According to LDA, a (110)-oriented SrCaAg surface [C2/m] (d_slab = 8.1 Å) (remark: doubtful: it includes the strain energy of another functional's geometry) has an E_surf of 0.86 J m-2. According to PBEsol, CaPb4S5 [Immm] has a cell volume per atom of 25.2 Å³/atom. According to PET-OMat-S (machine-learned potential), silicon on the arsenic site (SiAs) in In4AlP3As2 [Cm] (1 out of 6) has a ΔE_sub of 1.47 eV. According to r²SCAN+D3(BJ), a (010)-oriented Cd2Zn3Se2Te3 surface [Cm] (d_slab = 8.6 Å) (remark: doubtful: it includes the strain energy of another functional's geometry) has an E_surf of 0.44 J m-2. At the N12 level, tungsten on the chromium site (WCr) (site 1 of 2) in Cr3Mn3O8 [C2/m] (1 out of 6) (remark: not the ground state; doubtful: the moment doesn't fit the electron count, so bands are partly filled on this k-mesh) shows a calculated energy of the lowest unoccupied state relative to the highest occupied state of 0.000 eV. At the MACE-MPA-0 (machine-learned potential) level, iron on the manganese site (FeMn) (site 2 of 4) in Nb3WMn8 [P3m1] (1 out of 24) (remark: doubtful: the cells may differ in a second way, such as a distortion that only some of them made, so their differences needn't come from the stated change) shows a ΔE_sub of 0.06 eV. At the r2SCAN level, a neutral fluorine monovacancy (VF) (site 2 of 3) in MgAuF5 [P-1] (28-atom cell, μi = μi(pure element)) (remark: doubtful: it includes the strain energy of another functional's geometry) shows a defect formation enthalpy ΔHf of 3.06 eV. According to LDA, Ca3WN3 [P6_3/m] has a D(E) averaged from about 0.4 eV below to about 0.4 eV above EF of 0.532 states/eV per atom. At the PBEsol level, yttrium on the barium site (YBa) in Ba2Au3SnSb4 [C222] (1 out of 6) shows a D(E) averaged from about 0.4 eV below to about 0.4 eV above EF of 0.348 states/eV per atom. At the r2SCAN level, a neutral scandium monovacancy (VSc) (next to 3 P and 3 S) in Sc6P2S3O [P-1] (36-atom cell, μi = μi(pure element)) shows a defect formation enthalpy ΔHf of 2.76 eV. At the r²SCAN+SOC level, neutral antisite platinum on the germanium sublattice (PtGe) (next to 1 Ni and 8 Pt) in Pt5NiGe3 [Cm] (27-atom cell, μi = μi(pure element)) (remark: doubtful: it includes the strain energy of another functional's geometry) shows a defect formation enthalpy ΔHf of 1.53 eV. At the HSE06 level, Fe3Co2Ni [P3m1] (remark: not the ground state) shows a net magnetization of 2.24 Bohr magnetons per atom.